Calculated properties

Crystal	System	Theory	Remark	Dissociation energy at 0 K [eV]
gas-phase dissociation InH3(SMe2)⁻ (in loosely held pieces) → InH3⁻ + Me2S	-	ωB97M-V//ωB97X-D3(BJ)	not checked against measurements	0.40
dissociation of IrOBr⁻ into IrO and Br⁻ in the gas phase	-	ωB97M-V//ωB97X-D3(BJ)	not checked against measurements; unsure, as CCSD(T) disagrees; a ground state's spin is unsure	2.81
fragmentation pathway [TaOF]⁺ → TaF + [O]⁺ (gas phase)	-	ωB97M-V//ωB97X-D3(BJ)	not checked against measurements	13.23
gas-phase dissociation RhCp(C2Me2)⁻ → RhCp⁻ + MeC≡CMe	C2Me2: 2-butyne	ωB97M-V//ωB97X-D3(BJ)	not checked against measurements	2.49
gas-phase dissociation MoMeF5⁺ (rearranged) → MoMeF4 + F⁺	-	ωB97M-V//ωB97X-D3(BJ)	not checked against measurements	12.18
the gas-phase dissociation MnBr(CO)2⁻ → MnBr(CO)⁻ + CO	-	ωB97M-V//ωB97X-D3(BJ)	not checked against measurements; a ground state's spin is unsure; spin-contaminated	1.09
the gas-phase dissociation CFBr⁺ → CF + Br⁺	-	ωB97M-V//ωB97X-D3(BJ)	not checked against measurements	4.52
gas-phase dissociation Fe(CO)3(CNMe)⁻ → Fe(CO)3⁻ + CNMe	CNMe: methyl isocyanide	ωB97M-V//ωB97X-D3(BJ)	not checked against measurements; a ground state's spin is unsure	1.49